- O vacancy near the interface of a-Al₂O₃ on In₂O₃(001) in the bixbyite (Ia-3) structure, 7.3 Å into the bixbyite In2O3 from interface 1, at a site bonded to 4 In: HSE (remark: one site in one model; one charge is only metastable; this method missed its lab check) vertical level above valence band of bixbyite In2O3 (charge +1 to 0) 3.12 eV, relaxation energy after the vertical transition from charge +1 to 0 0.40 eV, vertical level above valence band of bixbyite In2O3 (charge 0 to +1) 2.01 eV, relaxation energy after the vertical transition from charge 0 to +1 0.72 eV, ΔQ = (Σ mi ΔR_i²)^½ between charge states +1 and 0 4.0 amu^½ Å